Calculated properties

- amorphous InGaZnO4 of low density (5.53 g/cm³), H atom (neighbours In at 1.72 Å (which has 4 O); nearest O at 2.46 and 2.97 Å) at interstitial H (charge -1; as H on metal; nearest metals In at 1.7 Å, Zn at 2.7 Å, In at 2.7 Å, Zn at 3.9 Å and Ga at 3.9 Å): LAK on r²SCAN geometries (remark: such values missed their lab check, which had only other elements; a learned potential made the glass; usually not the lowest form at this charge; includes a lasting rearrangement of the glass) electric quadrupole coupling constant C_Q of the ²H nucleus 0.059 MHz, η (EFG) 0.07